Computed values

Crystal & Space group & Case & Theory & Remark & Result \\
\hline
Hf2Zr5C3N4 & Cm & neutral Zr vacancy defect (v_Zr) (site 2 of 5), 42 atoms per supercell & N12 & - & density of states within about 0.4 eV of the Fermi energy 0.241 states/eV per atom \\
β-molybdenum digermanide & - & Ta replacing Ge (Ta_Ge), 1 out of 18 & rev-vdW-DF2 & - & density of states within about 0.4 eV of the Fermi energy 0.288 states/eV per atom \\
Au5Ag2 & C2/c & - & PBEsol & - & density of states within about 0.4 eV of the Fermi energy 0.281 states/eV per atom \\
Nb2Ru(10-10) & P-3m1 & 11.7 Å slab & AM05 & doubtful: it includes the strain energy of another functional's geometry & surface energy σ 2.96 J/m2 \\
InGaSe2 & R3m & Al substituting for Ga (site 1 of 2), 1 in 8 & CAM-B3LYP & - & theoretical largest energy gap near the Fermi level 3.684 eV; theoretical ε(lowest unoccupied) − ε(highest occupied) 3.684 eV \\
Ru2FeAl & R-3m & Co replacing Fe (Co_Fe), 1 out of 8 & PBEsol & - & unit cell dimension a 4.167 angstrom; c 10.21 angstrom; mean dopant–neighbour distance over the 8 closest atoms 2.544 angstrom; relative variation of the volume per atom -0.377 % \\
Tl3SbAs2Te6 & C2/m & - & LDA & doubtful: it includes the strain energy of another functional's geometry & formation energy per atom -0.09 eV per atom \\
MgRhSb & F-43m & Ca replacing Mg (Ca_Mg), 1 out of 8 & PET-MAD-S 1.6 (machine-learned potential) & - & ΔE_sub -0.23 eV \\
SrCo2N2 & I4/mcm & (100) surface, 12.0 Å film & HISS+SOC & - & theoretical minimum vertical band gap 0.810 eV \\
SnTe5 & Cmcm & - & r2SCAN+rVV10 & - & crystallographic density D_x 6.131 g/cm3; mean nearest-neighbour (NN) spacing 3.011 angstrom; unit cell dimension a 4.238 angstrom; lattice parameter b 16.30 angstrom; c 11.87 angstrom; mean Sn–neighbor distance (8 nearest neighbors) 3.293 angstrom \\
Pd5CuSn2 & Pbam & neutral Pd vacancy defect (v_Pd) (site 3 of 3), 32-atom simulation cell, with respect to the elemental phases & PBEsol & - & E_form 1.50 eV \\
YAuAgAl & F-43m & - & PBEsol & - & density of states within about 0.4 eV of the Fermi energy 0.376 states/eV per atom \\